DFT results

| Formula | Method | Remark | Result |
|---|---|---|---|
| cubic PbS (110)/t-HfO₂ (100) junction | r2SCAN+rVV10 | - | work of separation 0.76 J/m2; d_min (film–substrate) 2.34 Å; potential step due to the interface dipole 0.08 eV |
| tetragonal NbRu (101)/cubic SrTiO₃ (110) junction | r2SCAN+rVV10 | this method failed a lab check: work of separation | work of separation 2.44 J/m2 |
| F-43m CdS(110) on I-42d AgInSe2(110) | r2SCAN+rVV10 | - | work of separation 0.98 J/m2; closest approach of atoms across the junction 2.48 Å; interface dipole barrier -0.21 eV |
| cubic TaC (100)/monoclinic Ba₃As₁₄ (001) junction | r2SCAN+rVV10 | this method failed a lab check: work of separation | work of separation 0.69 J/m2 |
| tetragonal Hf₅Te₄ (110)/monoclinic HfS₃ (001) junction | r2SCAN+rVV10 | this method failed a lab check: work of separation | work of separation 1.05 J/m2 |
| rhombohedral Zr₃O (112̄3)/orthorhombic NiSi (111) junction | r2SCAN+rVV10 | - | work of separation 4.60 J/m2; d_min (film–substrate) 1.95 Å; contact potential across the interface -0.62 eV |
| Pm-3m YPd3(111) on Fm-3m Na2O(111) | r2SCAN+rVV10 | this method failed a lab check: work of separation | work of separation 0.97 J/m2 |
| rhombohedral GeSb₂Te₄ (0001)/SiC (110) [F4̄3m] junction | r2SCAN+rVV10 | - | work of separation 0.76 J/m2; d_min (film–substrate) 2.20 Å; potential step due to the interface dipole -0.61 eV |